CaVSiO5 (Cc)
functional: r2SCAN
shear modulus: 71 GPa
Young's modulus: 179 GPa

Sc3CoC4 (Immm, No. 71)
functional: r2SCAN
shear modulus: 132 GPa
Young's modulus: 322 GPa

Ce2Co3Al (R-3m, No. 166)
functional: PBE
shear modulus: 29 GPa
Young's modulus: 80 GPa

MgIn3 (P4/mmm, No. 123)
functional: PBE
shear modulus: 8 GPa
Young's modulus: 22 GPa

TlPS3 (Immm, No. 71)
functional: r²SCAN+rVV10
shear modulus: 12 GPa
Young's modulus: 31 GPa

TlSe (P63/mmc)
functional: r²SCAN+rVV10
shear modulus: 12.6 GPa
Young's modulus: 34.9 GPa

VW2CrB6 (Amm2, No. 38), no spin
functional: r2SCAN
shear modulus: 201 GPa
Young's modulus: 499 GPa

KNaAs2Te2O12 (P2, No. 3)
functional: r²SCAN+rVV10
shear modulus: 37.3 GPa
Young's modulus: 95.3 GPa

NaReO4 (Cmcm)
functional: r2SCAN
shear modulus: 13.1 GPa
Young's modulus: 32 GPa

LaEuHf2N4 (R-3m, No. 166)
functional: r2SCAN
shear modulus: 131 GPa
Young's modulus: 318 GPa

NaLuPb (P6_3/mmc, No. 194)
functional: r2SCAN
shear modulus: 31 GPa
Young's modulus: 77 GPa

Pt2Sn3 (P6_3/mmc, No. 194)
functional: PBE
shear modulus: 30 GPa
Young's modulus: 83 GPa

Y2ZnSb4 (I-4m2, No. 119)
functional: r2SCAN
shear modulus: 32 GPa
Young's modulus: 81 GPa

NaOH (P63/mcm)
functional: r2SCAN
shear modulus: 25 GPa
Young's modulus: 63 GPa

Ce2AsO2 (P-3m1)
functional: r2SCAN
shear modulus: 61 GPa
Young's modulus: 154 GPa

CsMgBi (P6_3/mmc, No. 194)
functional: r²SCAN+rVV10
shear modulus: 13.5 GPa
Young's modulus: 33.1 GPa